Crystal; Space group; Theory; Magnetic moment [Bohr magnetons per atom]
CrPS3; C2/m; HSE06; 0.65